DFT (PBEsol) run on Ba2MgSeO6 [#225] finished: νH = 0.242, longitudinal acoustic velocity (polycrystalline average) = 6.103 km s⁻¹, isotropic aggregate VS = 3.561 km s⁻¹, θD from the mean sound velocity = 507.1 K
DFT (PBEsol) run on V2Mo [#69] finished: νH = 0.352, longitudinal acoustic velocity (polycrystalline average) = 6.362 km s⁻¹, isotropic aggregate VS = 3.042 km s⁻¹, θD from the mean sound velocity = 425.3 K
LDA+U run on Ba3InO [#221] finished: νH = 0.303, longitudinal acoustic velocity (polycrystalline average) = 3.338 km s⁻¹, isotropic aggregate VS = 1.775 km s⁻¹, θD from the mean sound velocity = 188.9 K
MACE-MPA-0 (machine-learned potential) run on Cs4AuCl3 [#221] finished: νH = 0.313, longitudinal acoustic velocity (polycrystalline average) = 2.188 km s⁻¹, isotropic aggregate VS = 1.141 km s⁻¹, θD from the mean sound velocity = 107.2 K
r2SCAN meta-GGA run on cubic perovskite BaNbO3 [#221] finished: νH = 0.276, longitudinal acoustic velocity (polycrystalline average) = 6.856 km s⁻¹, isotropic aggregate VS = 3.811 km s⁻¹, θD from the mean sound velocity = 527.1 K
DFT (PBEsol) run on TaRuRhCu [#47] finished: νH = 0.317, longitudinal acoustic velocity (polycrystalline average) = 5.495 km s⁻¹, isotropic aggregate VS = 2.847 km s⁻¹, θD from the mean sound velocity = 395.4 K
DFT (PBEsol) run on Ca2AlTaO6 [#225] finished: νH = 0.257, longitudinal acoustic velocity (polycrystalline average) = 7.710 km s⁻¹, isotropic aggregate VS = 4.409 km s⁻¹, θD from the mean sound velocity = 650.7 K
DFT (PBEsol) run on HfTaSi [#46] finished: νH = 0.226, longitudinal acoustic velocity (polycrystalline average) = 5.239 km s⁻¹, isotropic aggregate VS = 3.116 km s⁻¹, θD from the mean sound velocity = 400.6 K
DFT (PBEsol) run on CaCdBr2 [#166] (remark: doubtful: two programs disagree under PBEsol) finished: νH = 0.271, isotropic aggregate VS = 1.057 km s⁻¹, θD from the mean sound velocity = 106.7 K
DFT (PBEsol) run on Ca3EuSn8 [P-3m1] finished: νH = 0.308, longitudinal acoustic velocity (polycrystalline average) = 3.325 km s⁻¹, isotropic aggregate VS = 1.753 km s⁻¹, θD from the mean sound velocity = 189.0 K
DFT (PBEsol) run on KMg4As3 [#123] (remark: doubtful) finished: νH = 0.350
r2SCAN meta-GGA run on Y2MnNi3Ge4 [#21] finished: νH = 0.277, longitudinal acoustic velocity (polycrystalline average) = 5.533 km s⁻¹, isotropic aggregate VS = 3.072 km s⁻¹, θD from the mean sound velocity = 404.8 K
DFT (PBEsol) run on Cs2SrCaCl6 [Fm-3m] finished: νH = 0.293, longitudinal acoustic velocity (polycrystalline average) = 3.670 km s⁻¹, isotropic aggregate VS = 1.987 km s⁻¹, θD from the mean sound velocity = 205.8 K
vdW-DF2 run on ordered FrCl0.25Br0.75 [#221] finished: νH = 0.316, longitudinal acoustic velocity (polycrystalline average) = 2.055 km s⁻¹, isotropic aggregate VS = 1.065 km s⁻¹, θD from the mean sound velocity = 94.89 K
DFT (PBEsol) run on VWNbRu [#216] finished: νH = 0.304, longitudinal acoustic velocity (polycrystalline average) = 5.897 km s⁻¹, isotropic aggregate VS = 3.129 km s⁻¹, θD from the mean sound velocity = 424.2 K
DFT (PBEsol) run on Ba2ScSnO6 [#225] finished: νH = 0.281, longitudinal acoustic velocity (polycrystalline average) = 6.125 km s⁻¹, isotropic aggregate VS = 3.381 km s⁻¹, θD from the mean sound velocity = 463.1 K